formula, symmetry, method, enthalpy of formation [eV per atom]
BiBr, "C2/m, #12", r2SCAN+rVV10, -0.53